Calculated properties

bare Co(0001) surface, ordered monolayer of the alkyne C10H18 (R-C≡CH → RCC* + ½ H2, R = octyl), Γ = 4.76 molecules nm⁻², 1/cell; rev-vdW-DF2 (remark: not checked against measurements; uncertain by about 0.2 μB); FM slab spin moment difference, coated minus uncoated: -1.5 μB per molecule
rutile-structured TiO$_{2}$ with 2 aluminum substituted for titanium and 1 missing oxygen atom per 16 formula units, most energetically favorable configuration examined, (001) film with -2% biaxial misfit strain, symmetry Cm, ideal rutile parent-cell axes a ≤ b; PBEsol (remark: not checked against measurements; the rutile cell can't hold a distortion that may lower it; functionals disagree on whether it's polar; undoped rutile TiO2 comes out much too soft; includes local shifts around the defects); mean Ti polar displacement along the a axis: 0.032 Å; avg. Ti polar shift ∥ b: 0.032 Å; average polar displacement of Ti along c: 0.008 Å
polar orthorhombic (space group No. 29) ZrO$_{2}$ co-substituted with La (3.12% of cation sites) and Al (3.12% of cation sites) plus compensating O-site vacancies (1.56% of O sites), fully relaxed (zero stress), one Zr$_{30}$LaAlO$_{63}$ SQS realization, single ferroelectric domain, Voigt axes 1 ∥ long lattice vector and 3 ∥ P counted from fluorite; r²SCAN+rVV10 (remark: not checked against measurements); e33 piezoelectric coefficient: -1.81 C/m2; e31 piezoelectric coefficient: -1.45 C/m2; e32 piezoelectric coefficient: -2.02 C/m2; e15 piezoelectric coefficient: -0.20 C/m2; e24 piezoelectric coefficient: 0.59 C/m2
reaction SiH3SiH2SiH2* → SiH3SiH2* + SiH2* on Si/Ti-terminated C54-TiSi2(131) (axes a < b < c); r²SCAN+rVV10//rev-vdW-DF2 (remark: the same calculation in rev-vdW-DF2 missed its lab check; a bond is so stretched that an adsorbate may be little more than its pieces; the barrier may be too low, as DFT didn't follow the whole path); activation energy from the adsorbed reactant: 0.81 eV
bare Cu(111) surface, ordered monolayer of the phosphonic acid C10H6F17O3P (R-PO(OH)2 → RPO3H* + ½ H2, R = 1H,1H,2H,2H-perfluorodecyl), Γ = 2.6 molecules nm⁻², 1/cell; rev-vdW-DF2 (remark: this kind of calculation missed its lab check; such changes were mostly too negative); work function shift relative to the uncoated surface: -0.88 eV
5-layer stack of WS2 in AbA BaB CbC BaB AbA stacking, bottom-up stacking notation, uppercase anions; rev-vdW-DF2 (remark: not checked against measurements); lattice constant set equal to that of the freestanding monolayer: 3.170 Å; interlayer binding energy E$_{b}$ per interface: 22.71 meV/Å²; electrostatic potential difference (vacuum above minus vacuum below): 0.0 mV; 2D polarization P$_{z}$ (+z upward, normal to the layers): 0.000 pC/m
C$_{2}$H$_{2}$ on the (111) surface of platinum; r²SCAN+rVV10//rev-vdW-DF2 (remark: the same calculation in rev-vdW-DF2 missed its lab check); binding energy to the surface (negative if bound): -3.07 eV; formation energy relative to CH$_{4}$(g) and H$_{2}$(g): 1.84 eV
low quartz (silica), C$_{\mathrm{Si}}$–Li$_{\mathrm{i}}$ center, charge 0, C1 symmetry, local vibrational mode: the 3rd highest of 3, in a phonon gap; RPBE at r²SCAN's lattice (remark: its lab check passed, but had no case like this; may lie within the host's longitudinal optical band); vibrational frequency in the harmonic approximation: 860 1/cm
La4B4Cl5 (C2/m), r2SCAN structure, axes b < c < a; r²SCAN + SOC + Boltzmann transport with a constant mean free path (remark: the same calculation in r2SCAN missed its lab check; may not be converged; so anisotropic that a polycrystal's value can lie far from the mean; numerically unsure, as it hardly conducts in one direction); orientationally averaged weak-field ordinary Hall coefficient at 295 K: 162 ×10⁻¹⁰ m³/C
hydrolytic cleavage of the silicon–oxygen bond of the SiO$_{2}$ model compound Si(OSiH$_{3}$)F$_{2}$-OSiH$_{3}$ facilitated by aqueous H$_{3}$PO$_{4}$, associative attack at 1 molar etchant, with 3 more water molecules included explicitly; r²SCAN-D4/SMD//B3LYP-D4 (remark: this method missed its lab check; in ωB97M-V/SMD it lies below a neighboring minimum, so is no barrier from that side); relative Gibbs energy of TS2 (hydrogen transfer, 25 °C, separated reactants as zero): 31.8 kJ mol⁻¹; ΔG(TS3, H transfer) vs. separated reactants at 25 °C: 34.2 kJ mol⁻¹; fourth transition-state free energy with respect to infinitely separated reactants (silicon–oxygen bond cleavage, 25 °C): 50.3 kJ mol⁻¹
gas-phase dissociative electron attachment e⁻ + HfCpH3 → HfCpH2⁻ + H; CCSD(T)//ωB97X-D3(BJ) (remark: not checked against measurements; a ground state's spin is unsure); reaction threshold energy from thermochemistry at 0 K: 2.83 eV
the aqueous conversion of [Zn(CH2N5)(H2O)5]⁺ (octahedral, singlet, ligand bound by 1 ring N) to [Zn(CH2N5)(H2O)4]⁺ (trigonal bipyramidal, singlet, ligand bound by 1 ring N), balanced by liquid water; ligand, in any protonation state: 5-aminotetrazolate; ωB97M-V/SMD//B3LYP-D4 with no outer waters (remark: not checked against measurements); standard Gibbs free energy change at 25 °C: 6.8 kJ mol⁻¹
gas-phase dissociative ionization e⁻ + InMe(PH3) → InMe⁺ + PH3 + 2 e⁻; ωB97M-V//ωB97X-D3(BJ) (remark: not checked against measurements); reaction threshold energy from thermochemistry at 0 K: 7.53 eV
pristine CoSi$_{2}$(111) terminated by a complete Si–Co–Si triple layer, F atom (in F3S; bonded to S; one of 3 alike) of reacted SF6 (split into F3S (on Co) and 3 × F (on Si)), 0.91 nm⁻² coverage; r²SCAN+rVV10 (remark: other products may be lower); d(F–S): 1.57 Å; vertical distance above the highest heavy atom of the adsorbate-free surface: 2.8 Å
isolated neutral O–Sr atom pair, lowest-lying state found, measured from the free-atom dissociation limit; scalar-relativistic Hartree-Fock (remark: not checked against measurements); V(r = 0.15 Å): 10083.0 eV; V(r = 0.2 Å): 5891.7 eV; V(r = 0.25 Å): 3787.2 eV; V(r = 0.3 Å): 2502.1 eV; V(r = 0.35 Å): 1706.9 eV; V(r = 0.4 Å): 1202.3 eV
N_O in a-InGaZnO$_{4}$ (cooling rate 270 K/ps), oxygen site, original nearest neighbors: Ga 1.89 Å, Zn 2.04 Å, Zn 2.04 Å, Zn 2.10 Å; HSE06 (relaxed in HSE06) (remark: a learned potential made the glass; not checked against measurements, and a related check on crystals missed; one site in one model; may include the glass's own relaxation); (+1/0) defect level below the bottom of the conduction band: 0.48 eV; (0/-1) defect level below the bottom of the conduction band: 0.92 eV; (+1/-1) defect level above the top of the valence band: 1.75 eV; (+1/0) defect level above the top of the valence band: 1.97 eV; (0/-1) defect level above the top of the valence band: 1.53 eV